{"compound": "Au(111) covered by HfW2(111)", "method": "r²SCAN+rVV10", "ideal work of separation (W_sep) [J/m²]": 4.35, "minimum distance across the interface d_min [angstrom]": 2.66, "ΔΦ (HfW2 relative to Au) [eV]": 0.0369}
{"compound": "PbBr2(100) on a KCl(100) substrate", "method": "r²SCAN+rVV10 with HSE06 band edges", "VBO (PbBr2 − KCl) [eV]": 0.335, "CBO (PbBr2 − KCl) [eV]": -2.75}
{"compound": "Pnnm CuSe2(010) on R-3 Zn2SiO4(11-20)", "method": "r²SCAN+rVV10", "remark": "this method failed a lab check: work of separation", "ideal work of separation (W_sep) [J/m²]": 0.808}
{"compound": "CuAl2(101) covered by TiGa3(101)", "method": "r²SCAN+rVV10", "ideal work of separation (W_sep) [J/m²]": 2.66, "minimum distance across the interface d_min [angstrom]": 2.38, "ΔΦ (TiGa3 relative to CuAl2) [eV]": -0.232}
{"compound": "Bi2Te3(0001) covered by PrH2(111)", "method": "r²SCAN+rVV10", "minimum distance across the interface d_min [angstrom]": 3.16, "interfacial dipole energy [eV]": -1.12}
{"compound": "Nb2C(100)/K2PtS2(011) interface", "method": "r²SCAN+rVV10 with HSE06 band edges", "remark": "this method failed a lab check: a barrier's change between two metals on one substrate", "n-SBH [eV]": 0.573, "p-SBH [eV]": 1.83}
{"compound": "Al0.1875Ga0.8125N/Al0.0625Ga0.9375N on GaN(0001)", "method": "HSE06 with spin–orbit coupling", "remark": "this method failed a lab check: barrier for holes", "VBO (Al0.1875Ga0.8125N − Al0.0625Ga0.9375N) [eV]": -0.0945}
{"compound": "V(110)/Dy2O2Te(101) interface", "method": "r²SCAN+rVV10 with HSE06 band edges", "remark": "this method failed a lab check: a barrier's change between two metals on one substrate; 4f levels left out", "n-SBH [eV]": -0.0859, "p-SBH [eV]": 1.75}
{"compound": "NaPd4Zn8", "space_group": "I4/mmm", "system": "partner: Mg(0001), face: (1 0 0)", "method": "r²SCAN+rVV10", "DFT (r2SCAN+rVV10) work of adhesion to the magnesium (0001) surface [J/m²]": 2.04, "wetting ratio W_ad/2γ with Mg(0001) (r²SCAN+rVV10)": 1.439}
{"compound": "C2/c Bi2Se3O10(100) on F-43m InP(111)B", "method": "r²SCAN+rVV10 with HSE06 band edges", "VBO (Bi2Se3O10 − InP) [eV]": -2.73, "CBO (Bi2Se3O10 − InP) [eV]": 0.583}
{"compound": "β-AlInxGa1−xO3 (x = 0.25)–β-Al0.25In0.5Ga1.25O3 heterointerface grown on β-Al0.5In0.5GaO3(010)", "method": "a dielectric-dependent hybrid with spin–orbit coupling", "CBO (β-Al0.25In0.5Ga1.25O3 − β-AlIn0.25Ga0.75O3) [eV]": -0.802, "computed E_g(β-AlIn0.25Ga0.75O3) [eV]": 5.53, "computed E_g(β-Al0.25In0.5Ga1.25O3) [eV]": 4.56}
{"compound": "Ba2Bi2O5", "space_group": "P21/c", "method": "DFT-HSE06", "computed E_g [eV]": 2.93}
{"compound": "SrTiO3(100) on a LiCoO2(10-14) substrate", "method": "r²SCAN+rVV10 with HSE06 band edges", "VBO (SrTiO3 − LiCoO2) [eV]": -0.710, "CBO (SrTiO3 − LiCoO2) [eV]": -1.63}
{"compound": "MoSSe/HfSe2 heterobilayer", "method": "HSE06 with r²SCAN's spin-orbit shift", "computed E_g(HfSe2) [eV]": 1.13, "computed E_g(MoSSe) [eV]": 1.94}
{"compound": "Co3Sr/a-ZrO2 interface", "method": "r²SCAN with HSE06 band edges", "remark": "a learned potential made the glass; doubtful", "p-SBH [eV]": 4.34}
{"compound": "ThNiSn(110) on a Cu3NbSe4(110) substrate", "method": "r²SCAN+rVV10 with HSE06 band edges", "VBO (ThNiSn − Cu3NbSe4) [eV]": 1.09, "CBO (ThNiSn − Cu3NbSe4) [eV]": -0.827}